Simulation summary

GGA-PBEsol predicts that an AlCV2 MAX phase(10-10) slab (7.5 Å film) has a density of states within about 0.2 eV of the Fermi level of 0.889 states/eV per atom.

r²SCAN gives a monoclinic Cu2NbTi(100) slab in P2/m (9.6 Å film) a density of states within about 0.2 eV of the Fermi level of 1.000 states/eV per atom.

GGA-PBEsol predicts that tetragonal Au4Ti in I4/m (remark: doubtful) has a density of states within about 0.2 eV of the Fermi level of 0.476 states/eV per atom.

GGA-PBEsol gives a monoclinic AlPb(100) slab in C2/m (10.6 Å film) a density of states within about 0.2 eV of the Fermi level of 0.597 states/eV per atom.

PBE+D3(BJ) predicts that monoclinic FeNbTe3 in P2_1/m has a density of states within about 0.2 eV of the Fermi level of 0.484 states/eV per atom, a spin polarisation near the Fermi level of 7.48 % and a largest spin moment on one atom of 2.042 μB.

rVV10 gives a sheet of FeOCl in Pmmn (3 layers) (remark: not the ground state) a density of states within about 0.2 eV of the Fermi level of 0.957 states/eV per atom, a spin polarisation near the Fermi level of -44.57 % and a largest spin moment on one atom of 3.141 μB.

revPBE gives the (010) surface of Y2AlSnSi2 in C2/m (8.3 Å film) a density of states within about 0.2 eV of the Fermi level of 0.443 states/eV per atom.

GGA-PBEsol gives an orthorhombic CoFe3Ni3(100) slab in Imm2 (6.2 Å film) a density of states within about 0.2 eV of the Fermi level of 1.166 states/eV per atom, a spin polarisation near the Fermi level of -64.61 % and a largest spin moment on one atom of 2.893 μB.

GGA-PBEsol gives a (100) slab of CoCu4 (about 7 Å thick ({211} on the underlying cubic axes), with Ag for the outermost Cu) a density of states within about 0.2 eV of the Fermi level of 0.855 states/eV per atom, a spin polarisation near the Fermi level of -55.54 % and a largest spin moment on one atom of 1.559 μB.

r²SCAN gives a rhombohedral CNTi2(11-20) slab in R-3m (7.5 Å film) a density of states within about 0.2 eV of the Fermi level of 0.341 states/eV per atom.

PBE+D3(BJ) gives trigonal HfSeTe in P3m1 a density of states within about 0.2 eV of the Fermi level of 0.225 states/eV per atom and a mean Fermi velocity of 4.120 10⁵ m/s.

GGA-PBE gives an orthorhombic B4Mo(110) slab in Immm (10.2 Å film) a density of states within about 0.2 eV of the Fermi level of 0.246 states/eV per atom.

GGA-PBE predicts that a (100) film of LaScTe (about 9 Å thick (on the ordered crystal's own axes), with Ta for the outermost Sc) has a density of states within about 0.2 eV of the Fermi level of 1.046 states/eV per atom.

GGA-PBEsol gives a (001) film of NiSi (about 11 Å thick, with Pt for the outermost Ni) a density of states within about 0.2 eV of the Fermi level of 0.402 states/eV per atom.

GGA-PBE gives orthorhombic Mo2NbTi in Imm2 a density of states within about 0.2 eV of the Fermi level of 0.841 states/eV per atom and a mean Fermi velocity of 4.380 10⁵ m/s.

GGA-PBE predicts that the (0001) surface of TaMo4 in R-3m (4.6 Å film) has a density of states within about 0.2 eV of the Fermi level of 1.176 states/eV per atom.

GGA-PBE predicts that a (100) slab of Si2TaTi (about 10 Å thick (on the ordered crystal's own axes), with Nb for the outermost Ti) has a density of states within about 0.2 eV of the Fermi level of 0.622 states/eV per atom.

GGA-PBEsol gives the (311) surface of Sr in Im-3m (9.4 Å film) a density of states within about 0.2 eV of the Fermi level of 1.480 states/eV per atom.

GGA-PBE gives the (001) surface of NbW2Si6 in C2/m (18.1 Å film) a density of states within about 0.2 eV of the Fermi level of 0.385 states/eV per atom.

DFT-LDA gives a rhombohedral As2BeGe(11-20) slab in R3m (5.7 Å film) (remark: doubtful) a density of states within about 0.2 eV of the Fermi level of 0.272 states/eV per atom.

rev-vdW-DF2 gives Pt2GeSi in Pmma a density of states within about 0.2 eV of the Fermi level of 0.185 states/eV per atom.

GGA-PBE gives a hexagonal N2NbZr(11-20) slab in P-6m2 (9.2 Å film) a density of states within about 0.2 eV of the Fermi level of 0.561 states/eV per atom.

GGA-PBEsol gives a (100) slab of C5SiTa6 (about 10 Å thick ({110} on the underlying cubic axes)) a density of states within about 0.2 eV of the Fermi level of 0.375 states/eV per atom.

r²SCAN gives SrAg2Hg in Cmcm a density of states within about 0.2 eV of the Fermi level of 0.390 states/eV per atom.